DFT results

When an O atom (bonded to 3 In and 1 Ga; 2.90 Å from the defect) at interstitial H (charge -1; as a hydroxyl; nearest metals Ga at 2.3 Å, In at 2.5 Å, In at 2.5 Å, In at 2.8 Å and Ga at 2.9 Å) in a-InGaZnO (In:Ga:Zn = 3:1:1) is calculated with HSE06 on r2SCAN geometries (remark: such values missed their lab check; a learned potential made the glass; it may ionize in a larger cell; metals trap two of the electrons, and in HSE06 such forms are almost never as stable as charge +1; includes a lasting rearrangement of the glass; the sign means little, as η is near 1), the quadrupole coupling C_Q of ¹⁷O is -1.39 MHz.
We ran HSE06 on r2SCAN geometries on an O atom (bonded to 2 Ga; to 2 Ga and 1 Zn without the defect; 2.49 Å from the defect) at an O vacancy holding two H (charge +2; as one H on metal and a hydroxyl; the missing O was bonded to 3 Ga; nearest metals Ga at 1.6 Å, Ga at 2.0 Å, Ga at 2.7 Å, Ga at 3.4 Å and Ga at 3.4 Å) in amorphous Ga-Zn-O with Ga:Zn = 2:1 (remark: such values missed their lab check; a learned potential made the glass; includes a lasting rearrangement of the glass) and found that its quadrupole coupling C_Q of ¹⁷O is -6.30 MHz.
We ran DFT (r2SCAN) on an O atom (bonded to 2 Ga and 1 Zn at 1.80 to 1.93 Å) in amorphous Ga-Zn-O with Ga:Zn = 1:1 (non-defective cell, melt-quench realization 1) (remark: such values missed their lab check; a learned potential made the glass) and found that its quadrupole coupling C_Q of ¹⁷O is 5.48 MHz and its field-gradient asymmetry η is 0.47.
We ran LAK on r2SCAN geometries on an O atom (bonded to 1 Ga and 2 Zn; 2.79 Å from the defect) at an O vacancy holding one H (charge -1; as H on metal; the missing O was bonded to 2 Ga and 1 Zn; nearest metals Ga at 1.6 Å, Ga at 1.7 Å, Zn at 2.1 Å, Zn at 2.6 Å and Zn at 3.5 Å) in amorphous Ga-Zn oxide (Ga:Zn = 1:2) (remark: such values missed their lab check; a learned potential made the glass; metals trap two of the electrons, and in HSE06 such forms are almost never as stable as charge +1) and found that its quadrupole coupling C_Q of ¹⁷O is 4.43 MHz.
When an O atom (bonded to 1 In, 1 Ga and 2 Zn; 3.47 Å from the defect) at interstitial H (charge +1; as a hydroxyl; nearest metals Zn at 2.3 Å, In at 2.5 Å, Zn at 2.6 Å, Ga at 2.6 Å and Zn at 2.8 Å) in amorphous InGaZnO4 (a-InGaZnO4) is calculated with HSE06 on r2SCAN geometries (remark: such values missed their lab check; a learned potential made the glass), the quadrupole coupling C_Q of ¹⁷O is 3.87 MHz.
We ran DFT (r2SCAN) on an O atom (bonded to 4 Zn; 3.63 Å from the defect) at interstitial H (charge +1; as a hydroxyl; nearest metals Zn at 2.6 Å, Zn at 2.7 Å, Zn at 2.8 Å, Zn at 3.0 Å and Zn at 3.0 Å) in amorphous Ga-Zn-O with Ga:Zn = 1:5 (remark: such values missed their lab check; a learned potential made the glass; includes a lasting rearrangement of the glass) and found that its quadrupole coupling C_Q of ¹⁷O is -2.33 MHz and its field-gradient asymmetry η is 0.28.
When an O atom (bonded to 1 In, 2 Ga and 1 Zn at 1.83 to 2.32 Å) in a-InGaZnO (In:Ga:Zn = 5:1:3) (non-defective cell, melt-quench realization 1) is calculated with r2SCAN with semicore states (remark: such values missed their lab check; a learned potential made the glass), the quadrupole coupling C_Q of ¹⁷O is 2.99 MHz.
We ran LAK on r2SCAN geometries on an O atom (bonded to 2 In and 2 Zn at 1.95 to 2.31 Å) in amorphous In-Zn oxide (In:Zn = 1:2) (defect-free, quenched sample 1) (remark: such values missed their lab check; a learned potential made the glass; the sign means little, as η is near 1) and found that its quadrupole coupling C_Q of ¹⁷O is 2.26 MHz.
We ran HSE06 on r2SCAN geometries on an O atom (bonded to 1 Ga and 3 Zn at 1.91 to 2.02 Å) in a-InGaZnO (In:Ga:Zn = 3:1:2) (non-defective cell, melt-quench realization 1) (remark: such values missed their lab check; a learned potential made the glass) and found that its quadrupole coupling C_Q of ¹⁷O is -2.09 MHz.
We ran DFT (r2SCAN) on an O atom (neighbours Ga at 1.87 Å (which has 4 O), Zn at 2.12 Å (4 O), Zn at 2.12 Å (4 O), In at 2.39 Å (6 O); 3.96 Å from the defect) at an O vacancy holding one H (charge +1; as H on metal; the missing O was bonded to 2 In and 2 Zn; nearest metals In at 1.9 Å, Zn at 2.5 Å, In at 2.6 Å, Zn at 3.0 Å and Zn at 3.4 Å) in amorphous In-Ga-Zn oxide (In:Ga:Zn = 1:1:2) (remark: such values missed their lab check; a learned potential made the glass) and found that its quadrupole coupling C_Q of ¹⁷O is 3.35 MHz and its field-gradient asymmetry η is 0.25.
When an O atom (bonded to 3 In at 2.06 to 2.11 Å) in amorphous In-Ga-Zn oxide (In:Ga:Zn = 4:2:3) (defect-free, quenched sample 6) is calculated with LAK on r2SCAN geometries (remark: such values missed their lab check; a learned potential made the glass), the quadrupole coupling C_Q of ¹⁷O is 4.16 MHz.
We ran HSE06 on r2SCAN geometries on an O atom (bonded to 4 In at 2.04 to 2.30 Å) in amorphous In-Ga-O with In:Ga = 3:1 (non-defective cell, melt-quench realization 4) (remark: such values missed their lab check; a learned potential made the glass) and found that its quadrupole coupling C_Q of ¹⁷O is -3.14 MHz.